At the r2SCAN level, the (12-30) surface of Mo3N4 (P63/m) shows a surface energy per unit area of 1.58 J m-2.
At the HSE06 level, monoclinic neodymium samarium tantalum oxide NdSm₂Ta₃O₁₂ (No. 14) (remark: 4f levels left out) shows a calculated band gap of 5.24 eV.
At the PBEsol level, trigonal lithium zirconium nitride Li₂Zr₃N₄ (No. 156) shows a magnetization M of 0.00 μB/atom.
At the r2SCAN level, orthorhombic TiSiAs (No. 62) shows a theoretical density of 5.28 g/cm^3, a decomposition energy ΔE_d (compound minus competing phases) of 85 meV atom⁻¹, an E_coh per atom of 4.70 eV/atom and a density of states at the Fermi energy of 0.50 per eV per atom.
According to r2SCAN+rVV10, monoclinic indium selenide In₂Se₅ (No. 11) has a weighted surface energy of the Wulff shape of 0.18 J m-2, a dominant facet family's share of the equilibrium crystal shape (ECS) area of 52 %, an equilibrium morphology flatness of 1.56, an elongation of the equilibrium crystal habit of 2.01, a Wadell sphericity of the Wulff polyhedron of 0.74 and a formation energy of a 5 nm nanoparticle of -0.378 eV/atom.
According to a fit to the RPA's screening (on r2SCAN's bands), orthorhombic ZnIn₂GeN₄ (No. 33) has an inverse screening length of 1.35 Å⁻¹.
At the r2SCAN level, the (211) surface of Dy3SbO6 (I213) shows a surface energy per unit area of 1.10 J m-2.
At the r2SCAN+rVV10 level, monoclinic GdSc₂₂CrTe₁₂Se₂₄ (No. 6) (remark: the magnetic order is undecided) shows a largest atomic magnetic moment of 6.98 μB, a magnetization of 0.03 T and an energy change from FM to the most stable non-FM ordering of -3 meV per magnetic atom.
At the r2SCAN+rVV10 level, monoclinic cesium yttrium tantalum oxide CsY₄TaO₉ (No. 11) shows a cell volume per atom of 14.6 Å³ per atom.
According to r2SCAN, cubic manganese iridium silicide MnIrSi₂ (No. 225) has a formation energy per atom of -0.37 eV/atom.
At the PBEsol against the same mixture relaxed again level, NaHgVO4 (Imma) (compare: mixture) shows an E(compound) − E(competing-phase mixture) in PBEsol of 50 meV atom⁻¹.
At the r2SCAN level, hexagonal calcium antimonide CaSb (No. 189) shows a theoretical density of 4.13 g/cm^3, a decomposition energy ΔE_d (compound minus competing phases) of -23 meV atom⁻¹, an E_coh per atom of 3.41 eV/atom and a density of states at the Fermi energy of 0.19 per eV per atom.
According to r2SCAN, tetragonal CoPd₉ intermetallic (No. 123) has a magnetization M of 0.53 μB/atom.
According to r2SCAN, monoclinic AgZn₆AlTe₂S₆ (No. 8) has a theoretical density of 4.59 g/cm^3, a decomposition energy ΔE_d (compound minus competing phases) of 82 meV atom⁻¹ and an E_coh per atom of 3.12 eV/atom.
At the r2SCAN+rVV10 level, tetragonal copper sulfide Cu₅₇S₈ (No. 99) shows a theoretical density of 7.80 g/cm^3, a decomposition energy ΔE_d (compound minus competing phases) of 44 meV atom⁻¹, an E_coh per atom of 4.03 eV/atom and a density of states at the Fermi energy of 0.42 per eV per atom.
At the r2SCAN level, cubic Sc₃AsS₃ (No. 214) shows a cell volume per atom of 21.4 Å³ per atom.
According to r2SCAN, the (102) facet of tetragonal silver zinc aluminum telluride AgZn₂AlTe₄ (No. 121) has a surface energy per unit area of 0.33 J m-2.
According to HSE06, orthorhombic Ti₃O₃N₂ (No. 71) has a cell volume per atom of 12.0 Å³ per atom.
According to r2SCAN+rVV10, orthorhombic calcium yttrium hafnium selenide CaY₂HfSe₆ (No. 43) has a modulus of elasticity in shear of 30 GPa and a Young's modulus E of 73 GPa.
At the r2SCAN+rVV10 level, beta-silver aluminium oxide shows a modulus of elasticity in shear of 32 GPa and a Young's modulus E of 87 GPa.
At the r2SCAN level, monoclinic Ba₂Rh₂In intermetallic (No. 15) shows a formation energy per atom of -0.42 eV/atom.
According to r2SCAN, the (0001) facet of hexagonal Os₃Ir intermetallic (No. 194) (slab: large) has a H₂O adsorption energy (r2SCAN) of -0.57 eV, a NH₃ adsorption energy (r2SCAN) of -1.18 eV and a r2SCAN adsorption energy difference (H₂O minus NH₃) of 0.62 eV.
According to optB86b-vdW, triclinic strontium beryllium indium iodide Sr₃BeIn₈I₃₂ (No. 1) has a formation energy per atom of -0.70 eV/atom.
According to r2SCAN, trigonal Y₂Ge₃S₃Br₃ (No. 162) has a magnetization M of 0.00 μB/atom.